ordered ZnSe0.5S0.5 (P-4m2, tetragonal) was studied in GGA-PBE (remark: doubtful: it includes the strain energy of another functional's geometry), where its energy relative to the composition-weighted average of ZnS and ZnSe in their F-43m forms equals 10.00 meV/atom.
ordered ZnSe0.75S0.25 (P-43m, cubic) was studied in rSCAN, where its energy relative to the composition-weighted average of ZnS and ZnSe in their F-43m forms equals 7.476 meV/atom.
ordered ZnSe0.25S0.75 (P-43m, cubic) was studied in GGA-PBE (remark: doubtful: it includes the strain energy of another functional's geometry), where its energy relative to the composition-weighted average of ZnS and ZnSe in their F-43m forms equals 7.573 meV/atom.